Simulation summary

[LAK on r2SCAN geometries] amorphous Ga-Zn-O with Ga:Zn = 5:1, Ga atom (neighbours O at 1.79, 1.84, 1.89 and 1.92 Å; nearest metal Ga at 3.01 Å; 4.45 Å from the defect) at an O vacancy holding one H (charge 0; as H on metal; the missing O was bonded to 3 Ga; nearest metals Ga at 1.7 Å, Ga at 1.8 Å, Ga at 2.4 Å, Ga at 3.4 Å and Ga at 3.7 Å) (remark: a learned potential made the glass; this form is never the stable one in HSE06): s-orbital spin population in the atom's PAW sphere = 0.001 electrons, α minus β p-electron population in the atom's PAW sphere = 0.002 electrons, nd↑ − nd↓ in the atom's PAW sphere = 0.001 electrons
[LAK on r2SCAN geometries] amorphous In-Ga-Zn-O (In:Ga:Zn = 3:1:1), In atom (neighbours O at 2.10, 2.14, 2.16, 2.31, 2.37 and 2.38 Å; nearest metal In at 3.34 Å; 4.77 Å from the defect) at an O vacancy (charge +1; the missing O was bonded to 3 In and 1 Ga; nearest metals Ga at 1.7 Å, In at 2.2 Å, In at 2.5 Å, In at 2.9 Å and In at 3.4 Å) (remark: a learned potential made the glass; this form is never the stable one in HSE06): s-orbital spin population in the atom's PAW sphere = 0.002 electrons, α minus β p-electron population in the atom's PAW sphere = 0.001 electrons, nd↑ − nd↓ in the atom's PAW sphere = 0.001 electrons
[HSE06 on r2SCAN geometries] amorphous In-Ga-Zn-O (In:Ga:Zn = 1:3:2), O atom (neighbours Ga at 1.81 Å (which has 4 O), Ga at 1.82 Å (3 O); 3.04 Å from the defect) at an O vacancy holding one H (charge 0; as H on metal; the missing O was bonded to 1 Ga and 3 Zn; nearest metals Zn at 1.4 Å, Ga at 1.8 Å, Ga at 3.2 Å, Zn at 3.4 Å and Ga at 3.6 Å) (remark: a learned potential made the glass; this form is never the stable one in HSE06): s-orbital spin population in the atom's PAW sphere = 0.002 electrons, α minus β p-electron population in the atom's PAW sphere = 0.048 electrons
[DFT (r2SCAN)] amorphous InGaZnO4, In atom (neighbours O at 2.05, 2.11, 2.11, 2.21 and 2.38 Å; nearest metal Ga at 3.02 Å; 2.8 Å from the defect) at an O vacancy holding one H (charge 0; as H on metal; the missing O was bonded to 3 In and 1 Zn; nearest metals In at 2.1 Å, Zn at 2.3 Å, In at 2.5 Å, In at 2.8 Å and Ga at 3.0 Å) (remark: a learned potential made the glass; this form is never the stable one in HSE06): s-orbital spin population in the atom's PAW sphere = 0.005 electrons, α minus β p-electron population in the atom's PAW sphere = 0.003 electrons, nd↑ − nd↓ in the atom's PAW sphere = 0.000 electrons